trigonal CaAgBiTe3 in P3m1 was studied in r2SCAN meta-GGA, where its net spin moment equals 0.00 μ_B/atom.
Within r2SCAN meta-GGA, rhombohedral silicon(IV) oxide (SiO2) in R32 is found to have a net spin moment of 0.00 μ_B/atom.